- InGaZnO4 in the amorphous phase, Zn atom (bonded to 3 O; to 4 O without the defect; 2.65 Å from the defect) at an O vacancy (charge 0; the missing O was bonded to 1 In, 1 Ga and 1 Zn; nearest metals In at 1.6 Å, Ga at 1.6 Å, Zn at 2.7 Å, Zn at 3.1 Å and Ga at 3.4 Å): DFT (r2SCAN) (remark: not checked against measurements; a learned potential made the glass; with the core hole its sign may differ) initial-state Zn 1s binding-energy shift (relative to its element's mean in the defect-free film) 0.78 eV, initial-state Zn 1s binding-energy shift (relative to the same atom without the defect) 0.87 eV